Simulation summary

Ba4Zr3TiO12 in P4/mmm was studied in r2SCAN meta-GGA, where its hydrostatic pressure coefficient of the energy gap equals 15.7 meV/GPa, its theoretical V(dE_g/dV) equals -2.60 eV and its bulk modulus equals 166 GPa.
Within r2SCAN meta-GGA, AgAlSeS in Cc is found to have a hydrostatic pressure coefficient of the energy gap of 52.0 meV/GPa, a theoretical V(dE_g/dV) of -3.26 eV, a theoretical slope of the minimum direct gap vs. ln(V/V_0) of -3.26 eV and a bulk modulus of 62.7 GPa.
Within r2SCAN meta-GGA, the barium strontium vanadium nitride BaSrV4N8 in P-31m is found to have a hydrostatic pressure coefficient of the energy gap of 13.0 meV/GPa, a theoretical V(dE_g/dV) of -1.20 eV, a theoretical slope of the minimum direct gap vs. ln(V/V_0) of -1.13 eV and a bulk modulus of 92.5 GPa.
Within r2SCAN+U, InCrWO6 in P-31c is found to have a hydrostatic pressure coefficient of the energy gap of 0.0 meV/GPa, a theoretical V(dE_g/dV) of 0.00 eV, a theoretical slope of the minimum direct gap vs. ln(V/V_0) of 0.01 eV, a d(log moment)/d(log volume) of 0.12 and a bulk modulus of 179 GPa.
Within r2SCAN meta-GGA, the strontium iridium oxide Sr4IrO6 in R-3c is found to have a hydrostatic pressure coefficient of the energy gap of -11.2 meV/GPa, a theoretical V(dE_g/dV) of 1.19 eV, a theoretical slope of the minimum direct gap vs. ln(V/V_0) of 0.99 eV, a d(log moment)/d(log volume) of 0.05 and a bulk modulus of 105 GPa.
Within r2SCAN meta-GGA, the lead titanium oxide Pb3Ti2O7 in I4/mmm is found to have a hydrostatic pressure coefficient of the energy gap of -18.0 meV/GPa, a theoretical V(dE_g/dV) of 2.59 eV, a theoretical slope of the minimum direct gap vs. ln(V/V_0) of 2.02 eV and a bulk modulus of 144 GPa.
CsHg(NO3)Cl2 in P63/mmc was studied in r2SCAN meta-GGA, where its hydrostatic pressure coefficient of the energy gap equals 206 meV/GPa, its theoretical V(dE_g/dV) equals -2.79 eV, its theoretical slope of the minimum direct gap vs. ln(V/V_0) equals -2.79 eV and its bulk modulus equals 13.5 GPa.
Within r2SCAN+rVV10, calcium bismuthide (Ca3Bi2) in P-3m1 is found to have a hydrostatic pressure coefficient of the energy gap of -262 meV/GPa, a theoretical V(dE_g/dV) of 6.50 eV, a theoretical slope of the minimum direct gap vs. ln(V/V_0) of 3.21 eV and a bulk modulus of 24.8 GPa.
Within r2SCAN meta-GGA, defect chalcopyrite Al2HgS4 is found to have a hydrostatic pressure coefficient of the energy gap of 98.4 meV/GPa, a theoretical V(dE_g/dV) of -4.30 eV and a bulk modulus of 43.7 GPa.
Within r2SCAN meta-GGA, Ba2Ti11O24 in P1 is found to have a hydrostatic pressure coefficient of the energy gap of 11.6 meV/GPa, a theoretical V(dE_g/dV) of -1.40 eV and a bulk modulus of 120 GPa.
O7SbY3 in P-1 was studied in r2SCAN meta-GGA, where its hydrostatic pressure coefficient of the energy gap equals 31.0 meV/GPa, its theoretical V(dE_g/dV) equals -4.97 eV, its theoretical slope of the minimum direct gap vs. ln(V/V_0) equals -5.06 eV and its bulk modulus equals 160 GPa.
Rb3Er(PO4)2 in P-3m1 was studied in r2SCAN meta-GGA (remark: 4f levels left out), where its hydrostatic pressure coefficient of the energy gap equals 122 meV/GPa, its theoretical V(dE_g/dV) equals -6.67 eV, its theoretical slope of the minimum direct gap vs. ln(V/V_0) equals -6.73 eV and its bulk modulus equals 54.8 GPa.
Within r2SCAN meta-GGA, β-gallium oxyhydroxide in Pmn2_1 is found to have a hydrostatic pressure coefficient of the energy gap of 67.6 meV/GPa, a theoretical V(dE_g/dV) of -10.1 eV, a theoretical slope of the minimum direct gap vs. ln(V/V_0) of -9.16 eV and a bulk modulus of 150 GPa.
Within r2SCAN meta-GGA, ordered Ge0.5Si0.5 in C2/m is found to have a hydrostatic pressure coefficient of the energy gap of 12.8 meV/GPa, a theoretical V(dE_g/dV) of -1.02 eV, a theoretical slope of the minimum direct gap vs. ln(V/V_0) of -0.16 eV and a bulk modulus of 79.9 GPa.
TbFe(CN)6·4H2O in Cmcm was studied in r2SCAN+rVV10 (remark: 4f levels left out; 4f moments left out), where its hydrostatic pressure coefficient of the energy gap equals -38.7 meV/GPa, its theoretical V(dE_g/dV) equals 1.52 eV, its theoretical slope of the minimum direct gap vs. ln(V/V_0) equals 1.79 eV, its d(log moment)/d(log volume) equals 0.02 and its bulk modulus equals 39.3 GPa.
the strontium palladium titanium oxide Sr2PdTiO6 in I4/m was studied in r2SCAN meta-GGA, where its hydrostatic pressure coefficient of the energy gap equals 17.2 meV/GPa, its theoretical V(dE_g/dV) equals -3.09 eV, its theoretical slope of the minimum direct gap vs. ln(V/V_0) equals -3.17 eV and its bulk modulus equals 180 GPa.